Simulation summary

When trigonal Ca<sub>4</sub>Zn<sub>2</sub>As<sub>2</sub>Te<sub>3</sub> [P-3m1, trigonal] is calculated with G0W0@r2SCAN (with r2SCAN's spin-orbit coupling added), the calculated ΔE<sub>g</sub> (direct minus fundamental, SOC-corrected G0W0) is 0.02 eV.